{"compound": "AlMg₃B₈", "space_group": "P6/mmm", "system": "B_{Al}× center, supercell of 48 atoms", "method": "r2SCAN+D4", "density of states within about 0.4 eV of the Fermi level [states/eV per atom]": 0.188}
{"compound": "Ca12Ag11PdAl18", "space_group": "Cm", "method": "HSE06", "density of states within about 0.4 eV of the Fermi level [states/eV per atom]": 0.388}
{"compound": "Al₂NiCoIr₂Zr₂", "space_group": "P-4m2", "method": "optB88-vdW", "density of states within about 0.4 eV of the Fermi level [states/eV per atom]": 0.586, "spin polarisation near the Fermi level [%]": 9.86, "largest spin moment on one atom [μB]": 1.001}
{"compound": "TiTa3Co8", "space_group": "P-4m2", "system": "Sc substituting for Ta (next to 12 Co and 4 Ta), 1 in 6", "method": "r²SCAN", "density of states within about 0.4 eV of the Fermi level [states/eV per atom]": 1.047, "spin polarisation near the Fermi level [%]": -4.47, "net spin moment of the cell [μB]": 20.41, "largest spin moment on one atom [μB]": 1.484}
{"compound": "Sn₂VTa₅", "space_group": "P-4m2", "system": "Mo_{V} center, sublattice concentration 1/4", "method": "AM05", "density of states within about 0.4 eV of the Fermi level [states/eV per atom]": 1.040}
{"compound": "D019 Fe₃Ge", "system": "Ni_{Ge} center, sublattice concentration 1/6", "method": "r²SCAN", "density of states within about 0.4 eV of the Fermi level [states/eV per atom]": 0.652, "spin polarisation near the Fermi level [%]": -38.45, "net spin moment of the cell [μB]": 43.41, "largest spin moment on one atom [μB]": 2.493}
{"compound": "Mn4AlSnC2", "space_group": "P-6m2", "system": "neutral C vacancy, 32-atom cell", "method": "HISS", "remark": "not the ground state", "density of states within about 0.4 eV of the Fermi level [states/eV per atom]": 0.302, "spin polarisation near the Fermi level [%]": 7.31, "net spin moment of the cell [μB]": 52.64, "largest spin moment on one atom [μB]": 3.661}
{"compound": "MgLa2Y", "space_group": "I-4m2", "method": "r²SCAN", "density of states within about 0.4 eV of the Fermi level [states/eV per atom]": 1.431}
{"compound": "antiperovskite Co₃MgC", "method": "PBEsol", "density of states within about 0.4 eV of the Fermi level [states/eV per atom]": 0.912, "spin polarisation near the Fermi level [%]": -28.31, "largest spin moment on one atom [μB]": 0.380}
{"compound": "Ti3Rh6SnGe2", "space_group": "Immm", "method": "r²SCAN", "density of states within about 0.4 eV of the Fermi level [states/eV per atom]": 0.488, "shear modulus (Hill average) [GPa]": 75.68, "Young's modulus (Hill average) [GPa]": 203.0, "energy of mixing from TiRh2Sn and TiRh2Ge in the I4/mmm structure [meV/atom]": 4.957, "Poisson's ratio (Hill average)": 0.341, "longitudinal speed of sound in a polycrystal [km/s]": 5.680}
{"compound": "AlZn₂Nb", "space_group": "P4/mmm", "method": "OFR2", "density of states within about 0.4 eV of the Fermi level [states/eV per atom]": 0.242}
{"compound": "NiTi₃Ge₂Si₂", "space_group": "Pm", "system": "Mo_{Ti} center (6-fold site), sublattice concentration 1/12", "method": "HSE06", "density of states within about 0.4 eV of the Fermi level [states/eV per atom]": 0.390}
{"compound": "RhTi₃Hf₂", "space_group": "R-3m", "system": "Co_{Rh} center, sublattice concentration 1/4", "method": "HSE06", "density of states within about 0.4 eV of the Fermi level [states/eV per atom]": 0.948}
{"compound": "AgCoBa₂N", "space_group": "P4/mmm", "system": "Fe_{Co} center, sublattice concentration 1/6", "method": "r²SCAN", "remark": "doubtful", "density of states within about 0.4 eV of the Fermi level [states/eV per atom]": 0.458, "spin polarisation near the Fermi level [%]": 2.18, "net spin moment of the cell [μB]": 1.253, "largest spin moment on one atom [μB]": 2.436}
{"compound": "ordered W₀.₅Mo₀.₅Ru₃", "space_group": "P-3m1", "method": "LDA", "density of states within about 0.4 eV of the Fermi level [states/eV per atom]": 0.979}
{"compound": "CoTeS₂", "space_group": "R-3m", "system": "v_{Co}× center, supercell of 28 atoms", "method": "MS-PBEl", "density of states within about 0.4 eV of the Fermi level [states/eV per atom]": 0.332}